Simulation summary

Task: estimate the DFT (r2SCAN) result for Fe3 Rh3 Sn2 [Pmmm, no. 47].
Answer: enthalpy of formation -0.2 eV atom⁻¹